Computed values

Na2PdSe2 (space group Immm), (110)-oriented surface | r²SCAN+rVV10 | E_surf 0.33 J m⁻²
La2MgO2Se2 (space group P42/nmc) | r²SCAN+rVV10 | crystallographic density D_x 5.41 g/cm3 | ΔE vs. competing phases 59 meV per atom | energy of cohesion 5.93 eV per atom
B1 scandium phosphide, (100)-oriented surface | r²SCAN | work function φ 4.42 eV
BaCaTh2O6 (space group P-3m1) | r²SCAN | enthalpy of formation -3.48 eV per atom
Ti2W3N5 (space group Ama2) | r²SCAN | calculated electronic band gap 0.00 eV
La2O(O2)2 (space group C2/m), (001)-oriented surface | r²SCAN | IP 6.31 eV
K2CuVSe4 (space group Fddd) | HSE | calculated electronic band gap 1.45 eV
NaIn2AlF6 (space group Fm-3m) | r²SCAN | volume 14.3 Å³/atom
CaLuTl2 (space group P4/mmm) | r²SCAN | volume 26.9 Å³/atom
Ti16Ni47 (space group C2/m), spin-restricted | r²SCAN | enthalpy of formation -0.44 eV per atom
Ta14Te7Se19 (space group R3) | r²SCAN+rVV10 | volume 22.6 Å³/atom
GdYAl2O6 (space group Pmn21) | r²SCAN (remark: the magnetic order is undecided) | magnetic moment per atom 0.70 μ_B/atom